NbSe2(0001) [P63/mmc]/SnF4(001) [I4/mmm] interface by r2SCAN+rVV10 (remark: this method failed a lab check: work of separation) => work of separation 0.213 J/m²
Nd2O3(01-11) [P-3m1]/Pr2O3(01-11) [P-3m1] heterointerface by r2SCAN+rVV10 with HSE06 band edges (remark: 4f levels left out) => valence offset (film less substrate) 0.185 eV, conduction offset (film less substrate) 0.262 eV
W(100) [Im-3m]/CaO(100) [Fm-3m] contact by r2SCAN+rVV10 with HSE06 band edges (remark: this method failed a lab check: a barrier's change between two metals on one substrate) => electron barrier 1.09 eV, hole barrier 4.22 eV
BeO(10-10) [P63mc]/NaRhO2(10-14) [R-3m] interface, coincidence cell 3 by r2SCAN+rVV10 => work of separation 1.02 J/m², shortest distance across 1.66 Å, interface dipole 0.636 eV